Simulation summary

| crystal | symmetry | case | functional | remark | result |
|---|---|---|---|---|---|
| orthorhombic ordered RbAuSe0.5S0.5 | Amm2 | - | hybrid DFT (HSE06) | doubtful: it includes the strain energy of another functional's geometry | formation energy referenced to the Cmcm phases of RbAuS and RbAuSe 2.078 meV atom⁻¹ |
| Zr5MoC2N4 | P-6m2 | - | PET-OMAD-S (machine-learned potential) | - | formation energy per atom -1.27 eV per atom |
| tetragonal AgInAt4 | I-4 | -1.6% biaxial strain in the (001) plane | PET-MAD-S 1.6 (machine-learned potential) | - | V/N 42.1 Å³/atom |
| tetragonal BaCa2Mg | P4/mmm | - | MACE-MPA-0 (machine-learned potential) | without LO-TO splitting | maximum zone-center phonon frequency (no LO-TO splitting) 172 cm-1 |
| CdHgSTe | Pmm2 | +1.6% biaxial strain in the (001) plane, other dimensions held | r2SCAN+rVV10 | - | strain-induced change in total energy 5.156 meV atom⁻¹; ⟨σ∥⟩ (tension positive) 1.682 GPa |
| tetragonal SrAgZnGa2 | I-4m2 | - | hybrid DFT (HSE06) | - | formation energy per atom -0.33 eV per atom |
| monoclinic CsInSe2 | C2/c | - | DFT-PBEsol | - | V/N 36.6 Å³/atom |
| Pb2GeSi5 | P3m1 | on the lattice of Sn2GeSi5 | DFT (LDA) | - | near-Fermi-level density of states (DOS, window half-width ≈ 0.2 eV) 0.160 states/eV per atom |